Calculated properties

| formula | symmetry | functional | E_f [eV/atom] |
|---|---|---|---|
| Nb3AlN | Cmcm | DFT-r2SCAN | -0.8 |